Calculated properties

Calculations on a free-standing (101) film of 8 cation layers cut from polar orthorhombic (Pca21) Hf0.5Zr0.5O2 (polar axis c, Hf and Zr in alternate planes, with 3 NH3 taken up on each face per 37 Å² cell) with r2SCAN+rVV10 (remark: not checked against measurements; it may have no barrier to the lower form; some molecules are loosely bound and turn easily; sensitive to the arrangement of H; only metastable) yield a vacuum level offset ΔE_vac (positive polar face minus negative polar face) of -1.09 eV. Calculations on a polar o-phase (Pca21) HfO2 (111) film with 10 layers of metal ions and vacuum on both sides (polar axis c, with 4 H2O taken up on each face and 1 × (H⁺ taken off on the positive face and H⁺ added on the negative face) per 45 Å² cell) with PBEsol on r2SCAN+rVV10 geometries (remark: not checked against measurements; some molecules are loosely bound and turn easily; sensitive to the arrangement of H) yield a vacuum level offset ΔE_vac (positive polar face minus negative polar face) of 1.21 eV.